* isolated neutral Mg–Ar diatomic system, lowest-lying state found, measured from the free-atom dissociation limit: scalar-relativistic PBE0 (remark: not checked against measurements) energy relative to the separated atoms at R = 0.9 Å 94.33 eV, energy relative to the separated atoms at R = 1 Å 67.58 eV, energy relative to the separated atoms at R = 1.1 Å 48.24 eV, energy relative to the separated atoms at R = 1.2 Å 33.80 eV, energy relative to the separated atoms at R = 1.3 Å 23.35 eV, energy relative to the separated atoms at R = 1.4 Å 16.06 eV
* isolated neutral P–Pt diatomic system, lowest-lying state found, measured from the free-atom dissociation limit: scalar-relativistic CCSD(T) (remark: not checked against measurements) energy relative to the separated atoms at R = 0.5 Å 1653.0 eV, energy relative to the separated atoms at R = 0.6 Å 916.1 eV, energy relative to the separated atoms at R = 0.7 Å 543.1 eV, energy relative to the separated atoms at R = 0.8 Å 332.9 eV, energy relative to the separated atoms at R = 0.9 Å 204.6 eV
* isolated neutral C–Bi diatomic system, lowest-lying state found, measured from the free-atom dissociation limit: scalar-relativistic r2SCAN (remark: not checked against measurements; lacks spin-orbit coupling, which matters here) energy relative to the separated atoms at R = 0.8 Å 170.1 eV, energy relative to the separated atoms at R = 0.9 Å 106.6 eV, energy relative to the separated atoms at R = 1 Å 67.53 eV, energy relative to the separated atoms at R = 1.1 Å 42.46 eV, energy relative to the separated atoms at R = 1.2 Å 25.91 eV, energy relative to the separated atoms at R = 1.3 Å 14.91 eV
* isolated neutral Co–Rh diatomic system, lowest-lying state found, measured from the free-atom dissociation limit: scalar-relativistic PBE0 (remark: not checked against measurements) energy relative to the separated atoms at R = 0.7 Å 547.1 eV, energy relative to the separated atoms at R = 0.8 Å 309.9 eV, energy relative to the separated atoms at R = 0.9 Å 182.4 eV, energy relative to the separated atoms at R = 1 Å 109.5 eV, energy relative to the separated atoms at R = 1.1 Å 66.07 eV, energy relative to the separated atoms at R = 1.2 Å 39.63 eV
* isolated neutral Mo–Te diatomic system, lowest-lying state found, measured from the free-atom dissociation limit: scalar-relativistic MP2 (remark: not checked against measurements) energy relative to the separated atoms at R = 1.4 Å 50.90 eV, energy relative to the separated atoms at R = 1.5 Å 33.33 eV, energy relative to the separated atoms at R = 1.6 Å 20.69 eV, energy relative to the separated atoms at R = 1.8 Å 6.676 eV, energy relative to the separated atoms at R = 2 Å 0.831 eV, energy relative to the separated atoms at R = 2.2 Å -1.410 eV
* isolated neutral As–Hg diatomic system, lowest-lying state found, measured from the free-atom dissociation limit: scalar-relativistic CCSD(T) (remark: not checked against measurements) energy relative to the separated atoms at R = 1.8 Å 6.531 eV, energy relative to the separated atoms at R = 2 Å 2.752 eV, energy relative to the separated atoms at R = 2.2 Å 1.312 eV, energy relative to the separated atoms at R = 2.4 Å 0.577 eV, energy relative to the separated atoms at R = 2.6 Å 0.242 eV, energy relative to the separated atoms at R = 2.8 Å 0.102 eV
* isolated neutral Nb–Cs diatomic system, lowest-lying state found, measured from the free-atom dissociation limit: scalar-relativistic Hartree-Fock (remark: not checked against measurements) energy relative to the separated atoms at R = 0.8 Å 659.7 eV, energy relative to the separated atoms at R = 0.9 Å 428.4 eV, energy relative to the separated atoms at R = 1 Å 288.1 eV, energy relative to the separated atoms at R = 1.1 Å 197.0 eV, energy relative to the separated atoms at R = 1.2 Å 136.1 eV, energy relative to the separated atoms at R = 1.3 Å 94.57 eV
* isolated neutral F–Tc diatomic system, lowest-lying state found, measured from the free-atom dissociation limit: scalar-relativistic LDA (remark: not checked against measurements) energy relative to the separated atoms at R = 0.5 Å 772.9 eV, energy relative to the separated atoms at R = 0.6 Å 419.5 eV, energy relative to the separated atoms at R = 0.7 Å 227.9 eV, energy relative to the separated atoms at R = 0.8 Å 127.1 eV, energy relative to the separated atoms at R = 0.9 Å 72.65 eV, energy relative to the separated atoms at R = 1 Å 41.59 eV
* an isolated pair of neutral Na and Cr atoms, lowest electronic state found, relative to the separate atoms: scalar-relativistic MP2 (remark: not checked against measurements; less sure, as one determinant describes the pair poorly) energy relative to the separated atoms at R = 2 Å 1.117 eV, energy relative to the separated atoms at R = 2.2 Å 0.332 eV, energy relative to the separated atoms at R = 2.4 Å -0.107 eV, energy relative to the separated atoms at R = 2.6 Å -0.331 eV
* isolated neutral Al–Os diatomic system, lowest-lying state found, measured from the free-atom dissociation limit: scalar-relativistic PBE0 (remark: not checked against measurements; lacks spin-orbit coupling, which matters here) energy relative to the separated atoms at R = 0.9 Å 177.6 eV, energy relative to the separated atoms at R = 1 Å 111.3 eV, energy relative to the separated atoms at R = 1.1 Å 70.08 eV, energy relative to the separated atoms at R = 1.2 Å 44.64 eV, energy relative to the separated atoms at R = 1.3 Å 28.76 eV, energy relative to the separated atoms at R = 1.4 Å 18.03 eV
* isolated neutral N–Pt diatomic system, lowest-lying state found, measured from the free-atom dissociation limit: scalar-relativistic CCSD(T) (remark: not checked against measurements; lacks spin-orbit coupling, which matters here) energy relative to the separated atoms at R = 1.4 Å -0.336 eV, energy relative to the separated atoms at R = 1.5 Å -2.520 eV
* isolated neutral Na–Hg diatomic system, lowest-lying state found, measured from the free-atom dissociation limit: scalar-relativistic MP2 (remark: not checked against measurements) energy relative to the separated atoms at R = 2 Å 2.661 eV, energy relative to the separated atoms at R = 2.2 Å 1.320 eV, energy relative to the separated atoms at R = 2.4 Å 0.630 eV, energy relative to the separated atoms at R = 2.6 Å 0.278 eV, energy relative to the separated atoms at R = 2.8 Å 0.103 eV, energy relative to the separated atoms at R = 3 Å 0.017 eV
* an isolated pair of neutral Cl and Ga atoms, lowest electronic state found, relative to the separate atoms: scalar-relativistic ωB97M-V (remark: not checked against measurements) energy relative to the separated atoms at R = 0.5 Å 1030.1 eV, energy relative to the separated atoms at R = 0.6 Å 562.9 eV, energy relative to the separated atoms at R = 0.7 Å 316.7 eV, energy relative to the separated atoms at R = 0.8 Å 190.1 eV, energy relative to the separated atoms at R = 0.9 Å 120.2 eV, energy relative to the separated atoms at R = 1 Å 78.08 eV
* isolated neutral Si–Cs diatomic system, lowest-lying state found, measured from the free-atom dissociation limit: scalar-relativistic LDA (remark: not checked against measurements) energy relative to the separated atoms at R = 0.6 Å 834.1 eV, energy relative to the separated atoms at R = 0.7 Å 507.2 eV, energy relative to the separated atoms at R = 0.8 Å 319.3 eV, energy relative to the separated atoms at R = 0.9 Å 212.2 eV, energy relative to the separated atoms at R = 1 Å 147.3 eV, energy relative to the separated atoms at R = 1.1 Å 104.0 eV
* an isolated pair of neutral F and S atoms, lowest electronic state found, relative to the separate atoms: scalar-relativistic CCSD(T) (remark: not checked against measurements) energy relative to the separated atoms at R = 1.4 Å -2.634 eV
* isolated neutral Ar–Pt diatomic system, lowest-lying state found, measured from the free-atom dissociation limit: scalar-relativistic ωB97M-V (remark: not checked against measurements; lacks spin-orbit coupling, which matters here) energy relative to the separated atoms at R = 1 Å 142.4 eV, energy relative to the separated atoms at R = 1.1 Å 90.14 eV, energy relative to the separated atoms at R = 1.2 Å 57.74 eV, energy relative to the separated atoms at R = 1.3 Å 37.01 eV, energy relative to the separated atoms at R = 1.4 Å 23.51 eV, energy relative to the separated atoms at R = 1.5 Å 14.68 eV